Computed values

At the DFT (r2SCAN) level, Sc2PdPtGa4 (space group Amm2, #38) shows a bulk modulus of 124 GPa.

At the DFT (r2SCAN) level, Mo2N (space group Pbcn, #60) shows a bulk modulus of 308 GPa. In experiments on Mo2N (phase not stated), the bulk modulus is 301 GPa.

According to DFT (r2SCAN), cubic K2NaYF6 has a bulk modulus of 42 GPa.

According to DFT (r2SCAN), Ti2VAl (space group P4/mmm) has a bulk modulus of 126 GPa.

According to DFT (r2SCAN), LaInWO6 (space group P-31c, #163) has a bulk modulus of 133 GPa.

According to DFT (r2SCAN), Ir3Te4S2 (space group C2/m, #12) has a bulk modulus of 106 GPa.

At the DFT (r2SCAN) level, Sc4Ir7Sn6 (space group Im-3m, #229) shows a bulk modulus of 166 GPa.

At the DFT (r2SCAN) level, La2GaAl2Ge (space group P-6m2) shows a bulk modulus of 73 GPa.

At the DFT (r2SCAN) level, Sr2ZnGa2 (space group C2/m, #12) shows a bulk modulus of 38 GPa.

At the DFT (r2SCAN) level, Li8Ta2O9 (space group P-1, #2) shows a bulk modulus of 108 GPa.

At the DFT (r2SCAN) level, LaPd2GaSi (space group P4/nmm, #129) shows a bulk modulus of 119 GPa.

At the DFT (r2SCAN) level, Mg4Bi (space group I4/m, #87) shows a bulk modulus of 42 GPa.

According to DFT (r2SCAN), U2Ni2Sn (space group P4/mbm, #127) has a bulk modulus of 109 GPa.

At the DFT (r2SCAN) level, BaSrLaBiO6 (space group P-1) shows a bulk modulus of 116 GPa.

According to r2SCAN+rVV10, Zr4GeTe4 (space group C2/m, #12) has a bulk modulus of 57 GPa.

According to DFT (r2SCAN), Sc12Co6Sb (space group Im-3, #204) has a bulk modulus of 78 GPa.